Calculated properties

HSE06 with spin-orbit coupling where it matters, at 300 K run on orthorhombic SnB4O7 (Pmn21, No. 31) finished: conduction-band DOS effective mass from HSE06 = 0.64 m_0
r²SCAN run on Ruddlesden-Popper Fe2Sr3O6(001) finished: E_surf = 0.74 J m-2